{"formula": "MgRh2P", "sg": "Cmcm", "xc": "DFT (r2SCAN)", "principal component of the electric field gradient at the phosphorus site [×10²¹ V/m²]": -3.78, "phosphorus electric field gradient (EFG) asymmetry parameter": 0.72}